Simulation summary

AuLa₆Se₅ (C2/m, no. 12) by r2SCAN+rVV10 => ρλ along the worst axis 44.4 ×10⁻¹⁶ Ω m²